First-principles data

Task: estimate the r2SCAN meta-GGA result for an interstitial F atom adjacent to an interstitial F atom in Si-I (net charge 0 e) (remark: such values missed their lab check; one k-point can split like atoms by about 0.3 eV; the frozen core may make Si's shifts 10 to 20% too large).
Answer: initial-state chemical shift of the Si 2p binding energy with respect to the defect-free host, averaged over 2 atoms located 1.6 Å from the center of the defect 1.01 eV, initial-state chemical shift of the Si 2p binding energy with respect to the defect-free host, averaged over 4 atoms located 3.0 Å from the center of the defect -0.03 eV, initial-state chemical shift of the Si 2p binding energy with respect to the defect-free host, averaged over 2 atoms located 3.3 Å from the center of the defect -0.31 eV, initial-state chemical shift of the Si 2p binding energy with respect to the defect-free host, averaged over 4 atoms located 4.0 Å from the center of the defect 0.08 eV, initial-state chemical shift of the Si 2p binding energy with respect to the defect-free host, averaged over 2 atoms located 4.1 Å from the center of the defect 0.01 eV and initial-state chemical shift of the Si 2p binding energy with respect to the defect-free host, averaged over 2 atoms located 5.1 Å from the center of the defect -0.20 eV

Q: What does HSE06 on r2SCAN geometries give for an O atom (bonded to 3 In and 1 Zn at 2.08 to 2.23 Å) in a-In–Ga–Zn–O with cation ratio In:Ga:Zn = 5:1:3 (defect-free, melt-quenched sample 1) (remark: such values missed their lab check; a learned potential made the glass)?
A: The ¹⁷O quadrupole coupling C_Q (eQV_zz/h) is -3.83 MHz.